DFT results

Ba2YAuO6 [P4/mmm] (P4/mmm order with 67% unlike pairs) was studied in HSE06 (remark: doubtful: it includes the strain energy of another functional's geometry), where its relative energy E_rel (reference: Fm-3m ordering) equals 112.2 meV atom⁻¹.
CoPtAl2 [R3] was studied in r²SCAN (remark: doubtful: it includes the strain energy of another functional's geometry), where its E_form equals -0.72 eV per atom.
Au1 Co2 Pd1 Pt4 [P4mm] was studied in PET-OMat-S (machine-learned potential), where its average volume per atom equals 14.8 Å^3/atom.
Within SOGGA11, C₄H₅N₃Te [P-1] is found to have a mean clamped-ion dielectric constant of 3.167 and an isotropically averaged refractive index n(λ → ∞) of 1.780.
Within vdW-DF3-opt2, Na3NbO8 [I-42m] is found to have an average volume per atom of 12.3 Å^3/atom.
C1 Cl3 F3 Si1 [C2/m] (pressurized to 2 GPa) was studied in r2SCAN+D4, where its hole effective mass (harmonic mean over directions) equals 2.115 mₑ.
Mg1 Pb1 Se4 Sn2 [P2/m] (shear strain of +5.4% between the [100] and [010] directions) was studied in LDA (VWN), where its computed band gap Eg equals 0.00 eV.
Ag1 Au1 Pt6 [P4/mmm] (+3% (001) biaxial strain, out-of-plane dimension fixed) was studied in r2SCAN-L (remark: doubtful), where its elastic strain energy equals 34.96 meV atom⁻¹.
Ga1 In4 N6 Y1 [P3] was studied in SevenNet-l3i5+D3(BJ) (machine-learned potential), where its lowest ω_opt(Γ) (< 0 if imaginary) equals 91.93 cm⁻¹.
TiSiC2 [P63mc] was studied in GGA-PBEsol (remark: doubtful), where its static dielectric constant equals 19.5.
Bi1 O1 Sc3 [Pm-3m] was studied in r²SCAN, where its density ρ equals 6.587 g/cm³, its mean nearest-neighbour (NN) spacing equals 2.433 Å, its cell parameter a equals 4.493 Å and its average nearest-neighbor distance at the 12-coordinate Bi site equals 3.177 Å.
hafnon (hafnium silicate) (+1% strain applied along the [001] axis) was studied in MACE-MPA-0 (machine-learned potential), where its elastic strain energy equals 1.369 meV atom⁻¹ and its uniaxial stress (+ tensile, − compressive) equals 3.965 GPa.
Within r²SCAN, ilmenite cadmium titanate is found to have a me* of 2.03 mₑ.
Within HSE06, Ge4 Ru3 W1 [R3] (remark: doubtful: it includes the strain energy of another functional's geometry) is found to have an E_form of -0.24 eV per atom.
Ag1 Na1 Si1 Te4 Zn1 [I-4] was studied in HSE06, where its computed direct band gap equals 1.320 eV.
Within vdW-DF-cx, Cd2 Ni1 Re1 Zn4 [P4/mmm] is found to have a density of electronic states g(E) within roughly 0.2 eV on either side of the Fermi level of 0.402 states/eV per atom.
Hf2 N4 Nb1 V1 [P-1] (ordered P-1 structure with 80% unlike-atom pairs) was studied in PET-MAD-S 1.6 (machine-learned potential), where its E_form equals -1.57 eV per atom.
Within r²SCAN, Cr6 Mo1 Nb1 [P4/mmm] (shear strain of +2.25% between the [100] and [001] directions) is found to have a density of electronic states g(E) within roughly 0.2 eV on either side of the Fermi level of 0.504 states/eV per atom, an elastic strain energy of 1.840 meV atom⁻¹ and a shear stress of 2.018 GPa.
Within r²SCAN, Al5 Fe1 Hf1 [P4/mmm] (-3.6% (110) biaxial strain, out-of-plane dimension fixed) is found to have a mean nearest-neighbour (NN) spacing of 2.481 Å, a shortest Al–X distance (X in the first shell) of 2.360 Å and a distance from Al to its farthest first-shell neighbor of 2.886 Å.
Within PBEsol+D3(BJ), orthorhombic ZnGeN2 [Pna21] is found to have a me* of 0.18 mₑ.
Hg2 Li1 Te4 Tl1 [Ama2] was studied in PET-OMAD-S (machine-learned potential), where its bulk elastic modulus equals 30 GPa.
C₂₆H₁₈Se₂ [P-1] (pressurized to 4 GPa) was studied in rVV10 (remark: doubtful), where its hole effective mass (harmonic mean over directions) equals 2.280 mₑ.
Within r²SCAN, MgScNO [Pbcm] (remark: doubtful) is found to have a hole effective mass (harmonic mean over directions) of 0.512 mₑ.
Ca5P8 [C2/m] (+2% biaxial strain in the (001) plane, other dimensions held) was studied in HSE06, where its computed direct band gap equals 2.031 eV, its hole effective mass (harmonic mean over directions) equals 0.739 mₑ, its elastic strain energy equals 7.110 meV atom⁻¹ and its avg. in-plane stress (+ = tension) equals 2.526 GPa.
Ga2 Ir4 Mo1 W1 [P4/mmm] was studied in r²SCAN, where its E_form equals -0.42 eV per atom.
Within SCAN, Al1 As5 Ga4 [I-4] (biaxial ε∥ = +1.5%, (001) plane) is found to have an average volume per atom of 23.2 Å^3/atom.
Within GGA-PBEsol, Cd1 Hg2 Te3 [F222] is found to have an average volume per atom of 26.7 Å^3/atom.
Rh1 Ru1 Ti4 [P4/mmm] was studied in r²SCAN, where its density of electronic states g(E) within roughly 0.2 eV on either side of the Fermi level equals 0.714 states/eV per atom.
Within GGA-PBEsol, B-type scandium oxide is found to have a computed band gap Eg of 3.49 eV. Measurements on Sc2O3 (Ia-3) find a band gap of 6.0 eV (approximate).
Mg1 Pb1 S1 Se1 [R3m] (+2.4% strain along the [0001] axis, no transverse cell relaxation) was studied in HSE06@PBE, where its computed band gap Eg equals 1.21 eV.
Within r²SCAN, Cr1 Rh4 [I4/m] (-3% (001) biaxial strain, out-of-plane dimension fixed) is found to have a density of electronic states g(E) within roughly 0.2 eV on either side of the Fermi level of 0.856 states/eV per atom, a degree of spin polarisation around EF of 27.92 %, a largest atomic spin magnetic moment of 2.647 Bohr magnetons, an elastic strain energy of 46.21 meV atom⁻¹ and an avg. in-plane stress (+ = tension) of -19.21 GPa.
Within HSE06, Ge2 Ni3 Si2 Zr1 [Pm] is found to have an average volume per atom of 14.2 Å^3/atom.